DFT results

Task: estimate the DFT-LDA result for ScZnInO4 [R3m].
Answer: hole eff. mass (directional harmonic avg.) 1.867 m0

Q: What does r2SCAN meta-GGA give for P substituting for O in ZrO2 [P42/nmc] (1 in 16)?
A: The M_tot per cell is 1 μB and the largest on-site spin moment is 0.288 μB.